DFT results

HSE06 hybrid DFT predicts that Sr4SnN4 (P-1) has a theoretical VBM–CBM gap of 1.68 eV.
TASK predicts that monoclinic Y2O3 (C2/m, no. 12) has a theoretical Eg,dir^TASK − Eg,fund^TASK of 0.19 eV.
r2SCAN+rVV10 gives IrTe7Se32 (P1, no. 1) (remark: the magnetic order is undecided) a largest local moment of 0.19 μB, a spontaneous magnetization of 0.01 T and an energetic preference for ferromagnetism over the lowest-lying alternative ordering of -2 meV per magnetic atom.
r2SCAN+rVV10 gives MgZrO3 (R3c) a crystal density of 4.77 g/cm^3, a formation energy ΔEcp relative to the most competing phases of 56 meV/atom and a cohesive energy per atom of 6.69 eV per atom.